{"compound": "Nb5Si3B", "space_group": "P63/mcm", "method": "r2SCAN meta-GGA", "median phonon energy weighted by contribution to the resistivity at 77 K [meV]": 20}
{"compound": "CuPt-ordered InGaP2", "space_group": "R3m", "system": "n-type carriers", "method": "r2SCAN + spin-orbit coupling", "Seebeck coefficient (1e+18 cm⁻³ doping, 600 K) [uV/K]": -324, "Seebeck coefficient (1e+19 cm⁻³ doping, 600 K) [uV/K]": -154, "Seebeck coefficient (1e+20 cm⁻³ doping, 600 K) [uV/K]": -93}